clean wz-ZnO(10-10) surface, surface Zn atom (bonded to 3 O, and to Cl of the adsorbate; 0.2 Å below the adsorbate-free surface's top heavy atom) beside the adsorbed product of the step Si2Cl6 → SiCl3* + SiCl3* (SiCl3 = trichlorosilyl), surface coverage 0.75 nm⁻² / r2SCAN ΔSCF on r2SCAN+rVV10 geometries (remark: its lab check passed, but had no case like this; the product may have lower forms) / binding energy offset of the zinc 2p3/2 photoemission peak from the substrate's own peak 0.84 eV / initial-state Zn 2p3/2 chemical shift referenced to the substrate signal 0.82 eV / final-state term of ΔEB(Zn 2p3/2) relative to the substrate peak 0.02 eV